{"formula": "Sc₃CoC₄", "sg": "Immm", "xc": "LDA", "density of states N(E) averaged over approximately EF ± 0.2 eV [states/eV per atom]": 0.397}
{"formula": "lanthanum silver oxysulfide (LaAgOS)", "sg": "P4/nmm", "xc": "PBE", "remark": "without LO-TO splitting", "highest phonon wavenumber at q = 0 (without LO–TO splitting) [cm-1]": 441}